DFT results

rMS-RPBEl run on ZnCoIrTa (#216) finished: computed band gap = 0.00 eV
rev-vdW-DF2 run on Ta8SeS3 (#107), at 6 GPa finished: computed band gap = 0.00 eV
HSE06+D3 run on C8H10 (#61), -4.5% biaxial strain in the (100) plane finished: computed band gap = 6.99 eV
DFT-PBEsol run on NbTi2Te4 (#12), +0.75% biaxial strain in the (001) plane finished: computed band gap = 0.00 eV